Computed values

compound; space group; system; method; remark; result
Hf2ZrTiSe8; P2; sheet, 1 layer; HSE06+D3; -; "mean distance to the closest neighbouring atom 2.608 Å; separation of the outermost nuclei along the surface normal 3.157 Å; unit-cell parameter a 6.415 Å; cell parameter along the b axis 7.411 Å"
silver tellurite(001) slab; P21/c, #14; 7.2 Å thick film; r2SCAN meta-GGA; -; "mean distance to the closest neighbouring atom 2.019 Å; slab thickness between the outermost nuclei 5.936 Å; minimum atomic pair distance r_min 1.864 Å"
WHfO4(100) slab; P4/nmm, #129; 3.5 Å thick film; r2SCAN meta-GGA; -; "mean distance to the closest neighbouring atom 1.978 Å; slab thickness between the outermost nuclei 2.406 Å; minimum atomic pair distance r_min 1.953 Å"
GaAuTi4C2(11-20) slab; P-6m2, #187; 6.1 Å thick film; r2SCAN meta-GGA; -; "mean distance to the closest neighbouring atom 2.201 Å; slab thickness between the outermost nuclei 4.531 Å; minimum atomic pair distance r_min 1.971 Å"
InNi2Np2(100) slab; P4/mbm, #127; 3.5 Å thick film; DFT (PBEsol); not the ground state; "mean distance to the closest neighbouring atom 2.485 Å; slab thickness between the outermost nuclei 2.596 Å; minimum atomic pair distance r_min 2.361 Å"
CdCl2; R-3m; sheet, 5 layers; r2SCAN+D3(BJ); -; "mean distance to the closest neighbouring atom 2.643 Å; separation of the outermost nuclei along the surface normal 26.37 Å; average layer-to-layer distance 5.869 Å"
TlNi2Se2(101) slab; I4/mmm, #139; 3.7 Å thick film; DFT (PBEsol); -; "mean distance to the closest neighbouring atom 2.435 Å; slab thickness between the outermost nuclei 2.679 Å; minimum atomic pair distance r_min 2.204 Å"
AlTa2O6(100) slab; P42/mnm, #136; 7.0 Å thick film; r2SCAN meta-GGA; -; "mean distance to the closest neighbouring atom 1.880 Å; slab thickness between the outermost nuclei 6.618 Å; minimum atomic pair distance r_min 1.781 Å"
CaBaC2O6(010) slab; P21/m, #11; 5.2 Å thick film; r2SCAN meta-GGA; -; "mean distance to the closest neighbouring atom 1.517 Å; slab thickness between the outermost nuclei 5.009 Å; minimum atomic pair distance r_min 1.254 Å"
chalcopyrite zinc tin nitride(110) slab; -; 8.4 Å thick film; HSE06 hybrid DFT; -; "mean distance to the closest neighbouring atom 1.999 Å; slab thickness between the outermost nuclei 6.913 Å; minimum atomic pair distance r_min 1.908 Å"
BiAu2Mg(110) slab; P4/mmm, #123; 12.1 Å thick film; r2SCAN meta-GGA; -; "mean distance to the closest neighbouring atom 2.870 Å; slab thickness between the outermost nuclei 9.688 Å; minimum atomic pair distance r_min 2.763 Å"
AgCs2Cl7(010) slab; I4/mmm, #139; 7.6 Å thick film; HSE06 hybrid DFT; -; "mean distance to the closest neighbouring atom 2.559 Å; slab thickness between the outermost nuclei 7.112 Å; minimum atomic pair distance r_min 2.269 Å"
Pt3Rh2(110) slab; I4/mmm, #139; 3.9 Å thick film; r2SCAN meta-GGA; -; "mean distance to the closest neighbouring atom 2.624 Å; slab thickness between the outermost nuclei 1.877 Å; minimum atomic pair distance r_min 2.609 Å"
Y5SiSe4(100) slab; I4/m, #87; 9.0 Å thick film; r2SCAN meta-GGA; -; "mean distance to the closest neighbouring atom 2.779 Å; slab thickness between the outermost nuclei 8.463 Å; minimum atomic pair distance r_min 2.711 Å"
Al4Pd5Ta(101) slab; P4/mmm, #123; 5.8 Å thick film; r2SCAN meta-GGA; -; "mean distance to the closest neighbouring atom 2.526 Å; slab thickness between the outermost nuclei 5.568 Å; minimum atomic pair distance r_min 2.503 Å"
Pd10Mn(001) slab; C2/m, #12; 11.8 Å thick film; DFT (PBEsol); -; "mean distance to the closest neighbouring atom 2.662 Å; slab thickness between the outermost nuclei 10.89 Å; minimum atomic pair distance r_min 2.557 Å"
NaIrS2; P-3m1; (10-10) surface, 15.7 Å film; HSE06 hybrid DFT; -; "mean distance to the closest neighbouring atom 2.468 Å; slab thickness between the outermost nuclei 14.42 Å; minimum atomic pair distance r_min 2.259 Å"
Pt3Ru(110) slab; P4/mmm, #123; 9.7 Å thick film; r2SCAN meta-GGA; -; "mean distance to the closest neighbouring atom 2.642 Å; slab thickness between the outermost nuclei 7.713 Å; minimum atomic pair distance r_min 2.559 Å"
β-tellurium trioxide(10-10) slab; -; 4.3 Å thick film; HSE06 hybrid DFT; doubtful: the cells may differ in a second way, such as a distortion that only some of them made, so their differences needn't come from the stated change; mean distance to the closest neighbouring atom 1.854 Å
MnCuBaSe3(110) slab; Cmcm, #63; 7.6 Å thick film; r2SCAN meta-GGA; -; "mean distance to the closest neighbouring atom 2.529 Å; slab thickness between the outermost nuclei 6.975 Å; minimum atomic pair distance r_min 2.290 Å"
Pt3Al2; P63/mmc; (0001) surface, 13.0 Å film; r2SCAN meta-GGA; -; "mean distance to the closest neighbouring atom 2.534 Å; slab thickness between the outermost nuclei 10.57 Å; minimum atomic pair distance r_min 2.471 Å"
Cu4NiCo(010) slab; Cm, #8; 6.1 Å thick film; DFT (PBEsol); -; "mean distance to the closest neighbouring atom 2.384 Å; slab thickness between the outermost nuclei 4.858 Å; minimum atomic pair distance r_min 2.256 Å"
GeSi2O6(001) slab; C2/c, #15; 9.0 Å thick film; r2SCAN meta-GGA; -; "mean distance to the closest neighbouring atom 1.611 Å; slab thickness between the outermost nuclei 10.54 Å; minimum atomic pair distance r_min 1.503 Å"
BiZr(110) slab; P4/nmm, #129; 11.2 Å thick film; r2SCAN meta-GGA; -; "mean distance to the closest neighbouring atom 2.931 Å; slab thickness between the outermost nuclei 9.188 Å; minimum atomic pair distance r_min 2.869 Å"
Sn2InSe4(110) slab; I-42d, #122; 10.4 Å thick film; r2SCAN meta-GGA; -; "mean distance to the closest neighbouring atom 2.673 Å; slab thickness between the outermost nuclei 9.531 Å; minimum atomic pair distance r_min 2.604 Å"
GaTi6C(11-20) slab; R-3, #148; 11.6 Å thick film; r2SCAN meta-GGA; -; "mean distance to the closest neighbouring atom 2.150 Å; slab thickness between the outermost nuclei 10.64 Å; minimum atomic pair distance r_min 1.988 Å"
Ca3Pd2Au; -; (110) film, about 7 Å thick, with Ag for the outermost Au; DFT (PBEsol); -; "mean distance to the closest neighbouring atom 2.938 Å; separation of the outermost nuclei along the surface normal 5.050 Å; minimum distance d_min from a substitution site to any atom in the rest of the slab 3.013 Å"
scandium monotelluride(11-20) slab; P63/mmc, #194; 6.1 Å thick film; r2SCAN meta-GGA; -; "mean distance to the closest neighbouring atom 2.793 Å; slab thickness between the outermost nuclei 4.400 Å; minimum atomic pair distance r_min 2.742 Å"
CrCeS3(010) slab; Pnma, #62; 7.4 Å thick film; DFT (PBEsol); -; "mean distance to the closest neighbouring atom 2.379 Å; slab thickness between the outermost nuclei 6.137 Å; minimum atomic pair distance r_min 2.246 Å"
AlTi4SiN2(11-20) slab; P-6m2, #187; 4.4 Å thick film; r2SCAN meta-GGA; -; "mean distance to the closest neighbouring atom 2.138 Å; slab thickness between the outermost nuclei 2.912 Å; minimum atomic pair distance r_min 1.924 Å"
AlCoIrV(110) slab; F-43m, #216; 6.2 Å thick film; DFT (PBEsol); -; "mean distance to the closest neighbouring atom 2.457 Å; slab thickness between the outermost nuclei 4.525 Å; minimum atomic pair distance r_min 2.365 Å"
Rb2AgCoCl6; P-3m1; (10-10) surface, 17.8 Å film; HSE06 hybrid DFT; -; "mean distance to the closest neighbouring atom 2.528 Å; slab thickness between the outermost nuclei 15.94 Å; minimum atomic pair distance r_min 2.266 Å"